Simulation summary

B$_4$N$_3$P (space group Cm) by PET-OMat-S (machine-learned potential) => elastic Debye temperature 1426 K
Al$_2$GaIn$_2$Sb$_5$ (space group Imm2) by PET-MAD-S 1.6+D3(BJ) (machine-learned potential) => elastic Debye temperature 228.5 K